Simulation summary

With r²SCAN+U, we obtain for CrCaP<sub>2</sub>O<sub>7</sub> [P-1, #2] a density of states effective mass for electrons of 2.4 m_e, an effective conduction band density of states (300 K) of 9.2e+19 cm^-3, a gap to the next-higher conduction band in the same spin channel of 0.00 eV, a separation between E<sub>c</sub>↑ and E<sub>c</sub>↓ of 1.17 eV, a valence-band hole effective mass of 31 m_e and a hole density-of-states effective mass of 15 m_e. With r2SCAN, we obtain for Zn<sub>5</sub>AgSr<sub>2</sub> [Cmcm, #63] a width of the energy range where the principal components of Re ε differ in sign of 0.00 eV and an average imaginary part of the interband relative permittivity (800–2500 nm) of 54.